Formula	System	Method	Remark	Result
a-In2O3	O atom (neighbours In at 2.08 Å (which has 5 O), In at 2.13 Å (5 O), In at 2.15 Å (6 O), In at 2.46 Å (6 O); 3.92 Å from the defect) at interstitial H (charge -1; as H on metal; nearest metals In at 2.1 Å, In at 2.2 Å, In at 2.4 Å, In at 2.5 Å and In at 3.2 Å)	LAK on r2SCAN geometries	such values missed their lab check; a learned potential made the glass; usually not the lowest form at this charge; includes a lasting rearrangement of the glass	quadrupole coupling C_Q of ¹⁷O 2.90 MHz; field-gradient asymmetry η 0.58
amorphous indium gallium zinc oxide with an atomic ratio of In:Ga:Zn = 2:1:3	O atom (bonded to 1 In, 1 Ga and 2 Zn; 3.01 Å from the defect) at an O vacancy holding one H (charge -1; as H on metal; the missing O was bonded to 1 In and 3 Zn; nearest metals In at 1.6 Å, Zn at 2.0 Å, Zn at 2.0 Å, Zn at 2.2 Å and Zn at 3.1 Å)	DFT (r2SCAN)	such values missed their lab check; a learned potential made the glass; it may ionize in a larger cell; metals trap two of the electrons, and in HSE06 such forms are almost never as stable as charge +1	quadrupole coupling C_Q of ¹⁷O 2.05 MHz; field-gradient asymmetry η 0.80
single interstitial Mg atom in a-W50Si20N30	relaxed from the largest voids, mean over sites	PBEsol on r2SCAN geometries	not checked against measurements; a learned potential made the glass; the glass settled further at some sites	solution energy (against bulk Mg) -0.28 eV
HCHO* dissociation to CH2* + O* on PF3/Mo(110) with 3.6 PF3 species/nm²	1.12 nm² cell	harmonic transition-state theory on rev-vdW-DF2	this method missed its lab check on clean surfaces' barriers	log10 of the forward rate constant in s⁻¹ (200 °C) 8.9; log10 of the forward rate constant in s⁻¹ (300 °C) 9.7; log10 of the forward rate constant in s⁻¹ (400 °C) 10.3; log10 of the backward rate constant in s⁻¹ (300 °C, per site at unit coverages) -5.2